When CaMg2Si3 in P6/mmm is calculated with PBEsol, the crystal density is 2.46 g/cm³ and the N(EF) is 0.46 per eV per atom.
In experiments on Ga2S3 (Cc), the density is 3.7 g/cm³. When digallium trisulfide (Ga2S3) in Imm2 is calculated with r2SCAN, the crystal density is 3.57 g/cm³.
When Ba2WO3F4 in Cc is calculated with r2SCAN, the crystal density is 6.15 g/cm³, the decomposition energy (negative if stable) is -21 meV/atom and the E_coh per atom is 5.86 eV atom⁻¹.
We ran r²SCAN+rVV10 on BaGe4Si2 in Cmcm and found that its crystal density is 5.27 g/cm³, its decomposition energy (negative if stable) is 118 meV/atom, its E_coh per atom is 4.17 eV atom⁻¹ and its N(EF) is 0.26 per eV per atom.
When TaCoSb in F-43m is calculated with r2SCAN, the crystal density is 11.54 g/cm³, the E_coh per atom is 5.16 eV atom⁻¹ and the N(EF) is 0.95 per eV per atom.
We ran r2SCAN on ZrRuSb in P63mc and found that its crystal density is 8.82 g/cm³, its decomposition energy (negative if stable) is 109 meV/atom, its E_coh per atom is 5.44 eV atom⁻¹ and its N(EF) is 0.69 per eV per atom.
When Ba2UO2Cl2F4 in C2/m is calculated with r2SCAN, the crystal density is 5.24 g/cm³, the decomposition energy (negative if stable) is 28 meV/atom and the E_coh per atom is 5.47 eV atom⁻¹.
We ran r2SCAN on Ba2P in Fm-3m and found that its crystal density is 4.47 g/cm³, its decomposition energy (negative if stable) is 17 meV/atom, its E_coh per atom is 3.51 eV atom⁻¹ and its N(EF) is 0.56 per eV per atom.
We ran r²SCAN+rVV10 on Rb3CuSi4 in Pmmn and found that its crystal density is 2.99 g/cm³, its decomposition energy (negative if stable) is -10 meV/atom and its E_coh per atom is 3.36 eV atom⁻¹.
When SrPdH in P4/mmm is calculated with r2SCAN, the crystal density is 6.10 g/cm³, the decomposition energy (negative if stable) is 90 meV/atom, the E_coh per atom is 3.31 eV atom⁻¹ and the N(EF) is 0.30 per eV per atom.
When Na2Ag2Sn in P-3m1 is calculated with r2SCAN, the crystal density is 5.12 g/cm³, the E_coh per atom is 2.27 eV atom⁻¹ and the N(EF) is 0.318 per eV per atom.
When ordered V5Ge1.5Si1.5 in Fmm2 is calculated with r²SCAN+rVV10, the crystal density is 6.40 g/cm³, the E_coh per atom is 5.27 eV atom⁻¹ and the N(EF) is 0.52 per eV per atom.
We ran r2SCAN on TiPd3 in I4/mmm and found that its crystal density is 10.27 g/cm³, its E_coh per atom is 4.86 eV atom⁻¹ and its N(EF) is 0.437 per eV per atom.
Measurements on Ti3InN (Pm-3m) find a density of 6.15 g/cm³ (cubic, X-ray density). When antiperovskite Ti3InN is calculated with r2SCAN, the crystal density is 6.13 g/cm³, the E_coh per atom is 5.22 eV atom⁻¹ and the N(EF) is 0.426 per eV per atom.
Experimentally, PbAl2O4 (P21) has a density of 5640 kg/m³, or 5.64 g/cm³. When lead aluminate (PbAl2O4) in Ama2 is calculated with r2SCAN, the crystal density is 5.47 g/cm³, the decomposition energy (negative if stable) is 18 meV/atom and the E_coh per atom is 5.75 eV atom⁻¹.
When LiAl2Se3I in Cm is calculated with r²SCAN+rVV10, the crystal density is 3.84 g/cm³, the decomposition energy (negative if stable) is 17 meV/atom and the E_coh per atom is 3.75 eV atom⁻¹.
Experimentally, VSbO4 (P42/mnm) has a density of 5980 kg/m³. We ran r²SCAN+rVV10 on vanadium antimonate (VSbO4) in P21/m and found that its crystal density is 4.30 g/cm³, its decomposition energy (negative if stable) is 48 meV/atom and its E_coh per atom is 5.28 eV atom⁻¹.
When Ta2Sn in Pnma is calculated with r2SCAN, the crystal density is 14.10 g/cm³, the decomposition energy (negative if stable) is 53 meV/atom, the E_coh per atom is 6.35 eV atom⁻¹ and the N(EF) is 0.43 per eV per atom.
When strontium selenogallate (SrGa2Se4) in I422 is calculated with r2SCAN, the crystal density is 4.76 g/cm³, the decomposition energy (negative if stable) is 22 meV/atom and the E_coh per atom is 3.73 eV atom⁻¹.
When La4CTe4 in P-43m is calculated with r²SCAN+rVV10, the crystal density is 6.24 g/cm³, the decomposition energy (negative if stable) is 191 meV/atom, the E_coh per atom is 5.30 eV atom⁻¹ and the N(EF) is 0.36 per eV per atom.
We ran r2SCAN on BaCuBiAs in I4/mmm and found that its crystal density is 7.24 g/cm³, its decomposition energy (negative if stable) is 37 meV/atom, its E_coh per atom is 3.42 eV atom⁻¹ and its N(EF) is 0.44 per eV per atom.
When LaAgTa4O12 in Amm2 is calculated with r2SCAN, the crystal density is 7.96 g/cm³, the decomposition energy (negative if stable) is 14 meV/atom and the E_coh per atom is 7.04 eV atom⁻¹.
When Zr2CdN in P63/mmc is calculated with r2SCAN, the crystal density is 7.31 g/cm³, the decomposition energy (negative if stable) is -4 meV/atom, the E_coh per atom is 5.39 eV atom⁻¹ and the N(EF) is 0.37 per eV per atom.
We ran r²SCAN+rVV10 on AgSn5As3P in R3m and found that its crystal density is 6.86 g/cm³, its decomposition energy (negative if stable) is 49 meV/atom, its E_coh per atom is 3.33 eV atom⁻¹ and its N(EF) is 0.35 per eV per atom.